DFT results

Crystal & Case & Method & Remark & Adsorption energy before reaction (negative if bound) [eV] & Reaction energy (from the separated reactants to the separated products) [eV] & Reaction energy (from the separated reactants to the adsorbed products, before desorption) [eV] & Desorption energy of the gaseous product [eV] \\
\hline
(101)-oriented alpha-cristobalite SiO2 with a silanol number of 4.9 OH/nm2 (all single silanols) & reaction O-AlMe2* + H2O2 → O-AlMe(OMe)* + H2O (oxidant's insertion; following O-H* + AlMe3 → O-AlMe2* + CH4; the grafted Al is bonded to one O and one OH of the surface), 1.63 nm² supercell & HSE06-D3(BJ)//r2SCAN+rVV10 & not checked against measurements & -0.79 & -4.24 & -4.84 & 0.60 \\